CrFe2AlC (P4/mmm) | r2SCAN | Fe–C nearest-neighbor distance 1.90 Å | Cr–C nearest-neighbor distance 1.93 Å | Cr–Al nearest-neighbor distance 2.69 Å
Sc8AsP3Te3 (R-3m) | r2SCAN | volume-normalized absorption cross section of a small nanosphere in water (400–700 nm) 12 μm²/μm³ | volume-normalized absorption cross section of a small nanosphere in water (700–1350 nm) 11 μm²/μm³
CsLiCeCl6 (P-31c) | r²SCAN+rVV10 | number of electrons in occupied 5p states per Cs atom 6.0 | normalized first moment of the occupied Cs 5p projected density of states about the VBM -5.54 eV | number of electrons in occupied 5d states per Ce atom 2.0 | number of electrons in occupied 4f states per Ce atom 0.9 | normalized first moment of the occupied Ce 4f projected density of states about the VBM -0.53 eV | number of electrons in occupied 3p states per Cl atom 5.5
In3Te (P63/mmc) | r²SCAN+rVV10 | average Bader volume per In atom 26.4 Å³ | average Bader volume per Te atom 35.4 Å³
Cs3SrGe2Cl9 (P-3m1) | HSE06 | calculated energy gap 3.3 eV
PrMnSi (P4/nmm) | r2SCAN | Pr 5d contribution to N(EF) in states per eV per Pr atom 0.76 | Mn 3d contribution to N(EF) in states per eV per Mn atom 0.56 | Si 3p contribution to N(EF) in states per eV per Si atom 0.098
AgAlTeSe (I212121) | r²SCAN+rVV10 | single-crystal elastic constant C44 20.5 GPa | single-crystal elastic constant C55 19.2 GPa | single-crystal elastic constant C66 24.1 GPa
RuZn2Al (Immm) | r2SCAN | principal EFG component Vzz at the Ru site -7.03 ×10²¹ V/m² | asymmetry parameter of the electric field gradient at Ru 0.01 | Ru NQCC (absolute value) 78.1 MHz | frequency of the uppermost Ru NQR line 23.4 MHz | principal EFG component Vzz at the Zn site -3.36 ×10²¹ V/m² | asymmetry parameter of the electric field gradient at Zn 0.16
Y6GeC2S3 (C2/m) | r2SCAN | Y–C nearest-neighbor distance 2.51 Å | Y–S nearest-neighbor distance 2.73 Å | Y–Ge nearest-neighbor distance 2.77 Å
Mg6ZnVO8 (P4/mmm) | r²SCAN+U | mean Bader charge on magnesium atoms 1.75 e | mean Bader charge on zinc atoms 1.31 e | mean Bader charge on vanadium atoms 1.45 e | mean Bader charge on oxygen atoms -1.65 e
Sr2Zn3Al (Cm) | r2SCAN (remark: metallic, and in good metals electrons carry most of the heat) | PBEsol Wiedemann-Franz electronic thermal conductivity κel at 300 K 18 W m⁻¹ K⁻¹ | Pugh ratio (K/G) 1.78 | longitudinal elastic wave velocity (vl) 3.89 km s⁻¹ | transverse speed of sound 2.21 km s⁻¹ | Debye velocity 2.45 km s⁻¹ | characteristic Debye temperature Θ 253 K | minimum lattice thermal conductivity κ_min 0.55 W m⁻¹ K⁻¹
LaScZnGa (F-43m) | r2SCAN | formation energy -0.5 eV atom⁻¹
Ag5IF4 (C2/m) | HSE06 | calculated Eg^dir 1.20 eV | calculated SOC-corrected band gap 1.11 eV | calculated minimum vertical band gap in the presence of SOC 1.13 eV
SrMg2Al2N4 (Cm) | r2SCAN | electron eff. mass (10° off the (100) normal) 0.31 m0 | me* along b 0.32 m0 | electron effective mass at 10° from the c axis 0.33 m0
La2W2C3 (P21/c) | r2SCAN | number of electrons in occupied 5d states per La atom 2.1 | number of electrons in occupied 4f states per La atom 0.2 | centroid of the occupied La 4f PDOS (EF = 0) -1.98 eV | number of electrons in occupied 5d states per W atom 4.7 | centroid of the occupied W 5d PDOS (EF = 0) -3.53 eV | number of electrons in occupied 2p states per C atom 3.2
MgInSn2Se5 (Cmc21) | r²SCAN+rVV10 | formation energy -0.6 eV atom⁻¹